Calculated properties

Calculations on monoclinic Ba₂Ir₃O₈ [C2/m] with v2-sregTM yield a density of states within about 0.4 eV of the Fermi level of 0.467 states/eV per atom. With DFT (PBEsol), we obtain for orthorhombic Ba₇In₃O₂ [Cmmm] a density of states within about 0.4 eV of the Fermi level of 0.619 states/eV per atom, a shear modulus (Hill average) of 19.26 GPa, a Young's modulus (Hill average) of 48.62 GPa, a Poisson's ratio (Hill average) of 0.262, a longitudinal speed of sound in a polycrystal of 3.208 km/s and a transverse speed of sound in a polycrystal of 1.821 km/s. Calculations on WTiMo2Te8 [Imm2] with DFT-LDA yield a density of states within about 0.4 eV of the Fermi level of 0.459 states/eV per atom. With HSE06+D3(BJ), we obtain for trigonal VWS₃Se [P3m1] a density of states within about 0.4 eV of the Fermi level of 0.064 states/eV per atom, a spin polarisation near the Fermi level of 34.33 % and a largest spin moment on one atom of 1.130 μB. Calculations on Ag12In3Sn [Im-3m] with TM yield a density of states within about 0.4 eV of the Fermi level of 0.321 states/eV per atom. With r2SCAN+rVV10, we obtain for AgNi3Cu2 [P-3m1] (on the lattice of CoNi3Cu2) a density of states within about 0.4 eV of the Fermi level of 0.832 states/eV per atom, a spin polarisation near the Fermi level of -50.84 % and a largest spin moment on one atom of 0.418 μB. With DFT (PBEsol), we obtain for monoclinic MoW₅Ir₄Ni₂ [Cm] (+2.4% biaxial strain in the (001) plane, other dimensions held) a density of states within about 0.4 eV of the Fermi level of 0.804 states/eV per atom, an energy relative to the unstrained cell of 33.70 meV/atom and a mean in-plane stress, positive in tension of 14.87 GPa. Calculations on triclinic Nb₉S₈ [P1] (on the lattice of V9S8) with DFT (PBEsol) yield a density of states within about 0.4 eV of the Fermi level of 0.401 states/eV per atom.